First-principles data

We ran r²SCAN+U on Na2SrCoO4 in I-4 and found that its energy above hull is 54 meV/atom and its density is 3.99 g/cm³.

When Pu2Ti2O7 in C2/m is calculated with r²SCAN+U, the nearest neighbours (Ti–O) is 1.83 Å and the nearest neighbours (Pu–O) is 2.34 Å.

When Ca2ScPd3 in P4/mmm is calculated with r²SCAN, the nearest neighbours (Sc–Pd) is 2.82 Å and the nearest neighbours (Ca–Pd) is 3.00 Å.

When TbHoO2(OH)2 in Pm, #6 is calculated with r²SCAN (remark: 4f levels left out), the energy above hull is 1 meV/atom and the density is 7.37 g/cm³.

We ran r²SCAN+U on Ba4MnSn3O12 in Im-3m, #229 and found that its bulk modulus is 160 GPa.

When CdCl2-type NiCl2 in R-3m is calculated with r²SCAN+U+rVV10, the distance to the next valence band of its spin is 0.00 eV.

When Sc3HfRh2 in Pmc21, #26 is calculated with r²SCAN, the resistivity times mean free path along worst axis is 52.4 ×10⁻¹⁶ Ω m².

We ran r²SCAN+rVV10 on Er5Sb3 in P63/mcm, #193 and found that its field gradient Vzz (Sb) is 6.52 ×10²¹ V/m², its field gradient's asymmetry (Sb) is 0.17, its quadrupole coupling size (Sb) is 85.7 MHz and its highest NQR line (Sb) is 25.5 MHz.